Compound	Symmetry	Theory	Remark	Result
SrYPt2Ga2	P-3m1	r2SCAN	-	average atomic basin volume of strontium from Bader analysis 19.6 Å^3; average atomic basin volume of yttrium from Bader analysis 14.3 Å^3; average atomic basin volume of platinum from Bader analysis 30.0 Å^3; average atomic basin volume of gallium from Bader analysis 19.0 Å^3
Ti4CoBi2	I4/mcm	r2SCAN	-	V_zz at the Ti nucleus 2.84 ×10²¹ V/m²; titanium electric field gradient (EFG) asymmetry parameter 0.57; magnitude of the Ti quadrupole coupling constant 16.9 MHz; highest NQR transition frequency for Ti 3.51 MHz; V_zz at the Co nucleus 1.80 ×10²¹ V/m²; cobalt electric field gradient (EFG) asymmetry parameter 0.02
MgMoRh2	P4/mmm	r2SCAN	-	bulk resistivity times mean free path along the axis where the product is largest 7.86 ×10⁻¹⁶ Ω m²
La3MnInS7	P63	r²SCAN shifted to the HSE06 gap	-	refractive index n (λ → ∞) 2.46; ion-clamped dielectric constant 6.06; n(589 nm) 2.60; birefringence in the long-wavelength limit 0.013; birefringence at a wavelength of 589 nm 0.029; ν_d 14
Sr3Rh	Cmcm	r²SCAN+rVV10	metallic, and in good metals electrons carry most of the heat	bulk/shear modulus ratio 1.80; longitudinal acoustic velocity 2.97 km/s; shear wave velocity 1.68 km/s; mean sound velocity v_m 1.87 km/s; T_D 167 K; κ_ph,min 0.32 W/mK
CsK2MgF5	Immm	r²SCAN shifted to the HSE06 gap	-	refractive index n (λ → ∞) 1.44; ion-clamped dielectric constant 2.09; n(589 nm) 1.45; birefringence in the long-wavelength limit 0.006; birefringence at a wavelength of 589 nm 0.006; ν_d 98
LiBaLaBr6	P-31c	r²SCAN+rVV10	-	hole effective mass in the ab plane 17 m_e; hole eff. mass (c direction) 2.3 m_e
Sr2MgPt4Ga3	P-4m2	r2SCAN	-	CIE 1976 lightness 82; CIELAB a* -2; b* 9; CIELAB chroma C* 9
CaIrGeSi2	I4mm	r2SCAN	-	Si 3p orbital occupancy per atom 2.8; normalized first moment of the occupied Si 3p projected density of states about E_F -4.05 eV
Sr6N3I2Cl	P-3m1	r²SCAN+rVV10	-	formation energy from the elements -1.48 eV/atom
La8RuRh5	I-4	r2SCAN	-	elastic constant C16 -1.7 GPa
ZrRhCuAl	F-43m	r2SCAN	-	CIE 1976 lightness 72; CIELAB a* -4; b* -6; CIELAB chroma C* 7
SrPd2Au	R-3m	r2SCAN	-	bulk resistivity times mean free path along the axis where the product is largest 33.0 ×10⁻¹⁶ Ω m²
TiNbCP	P63mc	r2SCAN	-	C_abs/V of a small sphere in water (400–700 nm) 13 μm²/μm³; C_abs/V of a small sphere in water (700–1350 nm) 4.9 μm²/μm³
ScMgCo	I4mm	r2SCAN	-	magnitude of the Mg quadrupole coupling constant 1.25 MHz; highest NQR transition frequency for Mg 0.374 MHz; V_zz at the Co nucleus 1.93 ×10²¹ V/m²; cobalt electric field gradient (EFG) asymmetry parameter 0.00; magnitude of the Co quadrupole coupling constant 19.6 MHz; highest NQR transition frequency for Co 4.20 MHz
BaCuMgTe3	Cmcm	r²SCAN+rVV10	-	distance between the nearest copper and tellurium atoms 2.58 Å; distance between the nearest magnesium and tellurium atoms 2.94 Å; distance between the nearest barium and tellurium atoms 3.49 Å
Na2RuTeO6	R3	r2SCAN	-	Ru-site μ_spin magnitude (incl. SOC) 1.16 μ_B; net μ_spin (SOC) 2.00 μB per formula unit
CaMg14VO16	Pmmm	r²SCAN+U	-	energy above the hull (EAH) 46 meV per atom; calculated density 3.68 g/cm³
Ca2Mg3Cu2Ga	Cm	r2SCAN	-	bulk resistivity times mean free path along the axis where the product is largest 27.4 ×10⁻¹⁶ Ω m²
La8RuGa2	C2/m	r2SCAN	-	interband ε_2 at 3 eV 15; interband ε_2 at 5 eV 5.6
Li3PaSe4	P2/c	HSE06	-	computed E_g^dir 2.30 eV; bandgap calculated with spin–orbit coupling (SOC) 2.11 eV; computed direct gap E_g,dir with spin-orbit coupling included 2.14 eV
strontium thiogallate (SrGa2S4)	Cccm	r²SCAN + SOC	-	spin-orbit-induced spin splitting in the valence band 0.00 meV; valence-band spin-splitting constant 0.00 eV Å; spin splitting Δ_CB 0.00 meV; spin-splitting coefficient α for conduction electrons 0.00 eV Å
CeU2Se6	C2/m	r²SCAN+rVV10	One compound that might be among its lowest competing phases, Ce2U2Se9 (structure by analogy, space group Pmma, with 26 atoms in its primitive cell), went uncalculated, so the energy above the hull may be too low	energy above the hull (EAH) 99 meV per atom
CeOsP2	R-3m	r2SCAN	-	Ce 5d orbital occupancy per atom 2.5; Ce 4f orbital occupancy per atom 1.1; normalized first moment of the occupied Ce 4f projected density of states about the VBM -0.96 eV; Os 5d orbital occupancy per atom 7.1; normalized first moment of the occupied Os 5d projected density of states about the VBM -2.83 eV; P 3p orbital occupancy per atom 3.4
Ba3SiAs4	Pnma	r²SCAN+rVV10	-	average Ba Bader charge 1.31 e; average Si Bader charge 0.99 e; average As Bader charge -1.23 e
YAu8Ga2	C2/m	r2SCAN	-	interband ε_2 at 3 eV 9.4; interband ε_2 at 5 eV 5.9
MnSnSe3	P21/m	r²SCAN+rVV10	-	normalized first moment of the occupied Se 4p projected density of states about E_F -2.96 eV
HfZr2Sb2	P4/mbm	r2SCAN	-	elastic constant C11 155 GPa; elastic constant C12 88.9 GPa; elastic constant C13 98.3 GPa; elastic constant C33 154 GPa; elastic constant C44 74.8 GPa; elastic constant C66 66.4 GPa
ZrW14Mo	Cmmm	r2SCAN	-	magnitude of the Mo quadrupole coupling constant 1.74 MHz; highest NQR transition frequency for Mo 0.503 MHz
Cs2Ag2ZrSe2S2	C2	r²SCAN+rVV10 shifted to the HSE06 gap	-	refractive index n (λ → ∞) 2.25; ion-clamped dielectric constant 5.06; n(589 nm) 2.38; birefringence in the long-wavelength limit 0.063; birefringence at a wavelength of 589 nm 0.076; ν_d 12
GeSb2Se4	R3m	r²SCAN+rVV10	-	bulk modulus B 37 GPa
Ir2CuB2	I4/mmm	r2SCAN	-	CIE 1976 lightness 77; CIELAB a* -2; b* -1; CIELAB chroma C* 2